Calculated properties

LAK on r²SCAN geometries predicts that an O atom (bonded to 1 Ga and 2 Zn; 3.79 Å from the defect) at interstitial H (charge -1; as a hydroxyl; nearest metals In at 2.3 Å, In at 2.5 Å, Zn at 2.5 Å, In at 2.6 Å and In at 2.8 Å) in amorphous In-Ga-Zn oxide (In:Ga:Zn = 4:2:3) (remark: such values missed their lab check; a learned potential made the glass; metals trap two of the electrons, and in HSE06 such forms are almost never as stable as charge +1) has a ¹⁷O quadrupole coupling constant (C_Q) of 4.82 MHz.
PBEsol on r²SCAN+rVV10 geometries gives a parallel-plate capacitor of wurtzite-type Ga0.67Sc0.33N(0001) with both Pt(111) plates grounded (8 cation planes thick, ordered alloy with zigzag chains of the rarer cation, fcc Pt strained to fit the film, abrupt single-domain model) (remark: not checked against measurements) an E⊥ in the film (normal to the film plane, negative if opposing P) of 1.4 MV/cm.
PBEsol on HSE06 geometries gives the N(O)–Ga(Si) complex in low quartz (SiO2) (charge +1, spin 1/2, about C1 symmetry) a summed spin population Σρ(Ga) of 0.00 electrons, a summed spin population Σρ(N) of 0.61 electrons, a summed spin population Σρ(O) of 0.37 electrons and a summed spin population Σρ(Si) of 0.02 electrons.
rev-vdW-DF2 gives the band of the bend of NH bonded to C and Hf (mixed with the skeletal bend at OH bonded to two Hf; the lower in wavenumber of 2 such; one mode per cell) at the reacting site after the step OH* + aniline → NHPh* + H2O on hydroxylated m-HfO2(-111) with 2.3 terminal and 2.3 bridging OH groups per nm² (1.3 nm² cell) (remark: not checked against measurements; the product may have lower forms; less sure, as it couples to atoms that were held) an out-of-plane IR intensity per cell of 31 km/mol.
r²SCAN+rVV10//PBE0-D3(BJ) predicts that the gas-phase reaction CH3NH2 → CH2NH + H2 (remark: the same calculation in ωB97M-V missed its lab check on main-group barriers) has an activation enthalpy at 298 K (one step) of 407.0 kJ mol⁻¹.
PBEsol on HSE06 geometries gives H(i) in zinc-blende GaAs (charge 0, spin 1/2, about C3v symmetry) (remark: this charge is never the stable one) a summed spin population Σρ(As) of 0.52 electrons, a summed spin population Σρ(Ga) of 0.36 electrons and a summed spin population Σρ(H) of 0.11 electrons.
B2GP-PLYP-D3(BJ)//ωB97X-D3(BJ) predicts that dissociative ionization of gas-phase PtS2 by electron impact to give PtS⁺ + S + 2e⁻ (remark: not checked against measurements) has a thermodynamic energy threshold E_thr at 0 K of 12.71 eV.
r²SCAN gives an O atom (bonded to 4 In; 3.56 Å from the defect) at interstitial H (charge +1; as a hydroxyl; nearest metals In at 2.5 Å, In at 2.6 Å, In at 2.8 Å, In at 2.9 Å and In at 2.9 Å) in amorphous In-Ga oxide (In:Ga = 3:1) (remark: not checked against measurements; a learned potential made the glass; without the cell's charged background, about 0.2 eV higher per unit of positive charge; with the core hole its sign may differ) an initial-state contribution to the O 1s binding energy shift from the average over O atoms in the defect-free film of 0.53 eV and an initial-state chemical shift of the O 1s XPS binding energy from the same atom's defect-free value of 0.31 eV.
HSE06-D3(BJ)//r²SCAN+rVV10 gives the reaction In* + 3 F* + H(Me2amd)(g) → In vacancy + InF2(Me2amd)(g) + HF(g) (Me2amd = N,N'-dimethylacetamidinate) at a top In atom (originally bonded to 6 F) on InF3(01-12) (1.17 nm² cell) (remark: r2SCAN+rVV10 missed its lab check on which materials etch) an overall reaction energy per atom removed of 4.05 eV.
HISS predicts that Hg(Ga) in monoclinic Ga2O3 (on the Ga site with 6 O neighbours at a mean 2.00 Å, net spin 2 μB at charge +1 and 1 μB at charge 0) (remark: the host also self-traps holes; such values missed their lab check) has a spectral width of the emission at T = 0 K (h⁺ capture, initial q = 0) of 0.48 eV.
r²SCAN gives a near-interface N vacancy in SiO2/Si3N4 (3.6 Å into the amorphous Si3N4 from interface 2, at a site bonded to 3 Si) (remark: one site in one model; shallow levels aren't counted) a most stable defect charge state with the Fermi energy at the amorphous Si3N4 valence-band edge of 1 e and a defect charge state with the Fermi level at the conduction band edge of amorphous Si3N4 of -1 e.
r²SCAN+rVV10 predicts that the etch step *Zn + *OH + HCl(g) → *Zn-Cl + H2O(g) (HCl turning OH into H2O) on hydroxylated wurtzite ZnO(0001), with 5.6 bridging OH per nm² (1.08 nm² cell) (remark: the polar slab has an unscreened field) has a Zn-Cl distance of the newly formed bond in the product of 2.45 Å.
r²SCAN+rVV10 predicts that a single Ir adatom on bare InAs(110) (remark: this method missed its lab check on barriers; the adatom is metastable, as it's lower once it enters or rearranges the surface; it may sink or react before it hops; it lies within the top layers, so is no ordinary adatom) has an activation energy for surface diffusion by hopping, second-lowest-barrier direction of 1.753 eV.
ωB97M-V/SMD//B3LYP-D4 gives the second transition state in the aqueous cleavage of the Si-O bond of Si(OH)2F-OSi(OH)3 (a cluster model of SiO2) by F⁻ with NH4⁺ (3 further explicit waters, etchant at 1 mol/L, its parts already together, associative path; at this point: Si-O breaks) a Wiberg bond index of the Si–O bond to the leaving group of 0.11, an IAO atomic charge at the Si centre of 2.02 e and an IAO atomic charge on the departing O atom of -1.05 e.
CCSD(T)//ωB97X-D3(BJ) predicts that the gas-phase dissociative ionization e⁻ + Te(tBu)F → TeF + tBu⁺ + 2 e⁻ (remark: not checked against measurements) has a thermodynamic energy threshold E_thr at 0 K of 8.97 eV.
HSE predicts that Pd(Al) in corundum (Al2O3) (in its lowest form at each charge) (remark: the supercell may bias an open shell's anisotropy; not checked against measurements) has a lowest principal value of the elastic dipole tensor for q = -1, EF = E_VBM (positive = expansive) of 10.8 eV, a second-largest principal value of the elastic dipole tensor Pij at q = -1 with the Fermi level at the valence band edge (positive sign for expansion) of 20.8 eV and a highest elastic dipole principal value for the defect with charge -1, Fermi level at the top of the valence band (expansion positive) of 20.8 eV.